First-principles data

monoclinic Zr3TiSiAl3 [Pm, monoclinic] was studied in PBE, where its average nearest-neighbor distance at the 12-coordinate Si site equals 2.904 angstrom.